crystal	space group	system	theory	remark	isotropic ⁶⁹Ga hyperfine coupling a [MHz]	axial ⁶⁹Ga hyperfine coupling b (A∥ = a + 2b) [MHz]
zinc-blende GaAs	-	Pt-for-Ga substitution (Pt_Ga), charge -2, spin 1/2, about Cs symmetry, nucleus: Ga with 4 As at 2.43 to 2.47 Å, 3.84 Å from the atom with the most spin, mean of 2 alike	DD-PBE0 on HSE06 geometries	the isotropic part lacks core polarization	123	5.15
beta-Ga2O3	C2/m	W on Ga's site, charge +1, spin 1, on the Ga site with 6 O at a mean 2.00 Å, about C1 symmetry, nucleus: Ga with 6 O at 1.92 to 2.08 Å, 3.1 Å from the atom with the most spin	PBEsol on HSE06 geometries	the isotropic part lacks core polarization	175	1.91
wurtzite GaN	P63mc, #186	Fe-for-Ga substitution adjacent to an Al-for-Ga substitution (Fe_Ga–Al_Ga), charge 0, spin 5/2, about C1 symmetry, nucleus: Ga with 4 N at 1.94 to 1.95 Å, 3.18 Å from the atom with the most spin, the higher in isotropic coupling's size of 2 such	HSE06 hybrid DFT	the isotropic part lacks core polarization	6.55	0.93
cubic GaP	-	P-on-Ga antisite defect (P_Ga), charge +1, spin 1/2, about C3v symmetry, nucleus: Ga with 4 P at 2.35 to 2.43 Å, 4.57 Å from the atom with the most spin, mean of 6 alike	r2SCAN on HSE06 geometries	the isotropic part lacks core polarization; in a test radical the isotropic part was over 25% off the all-electron value	-4.79	-0.62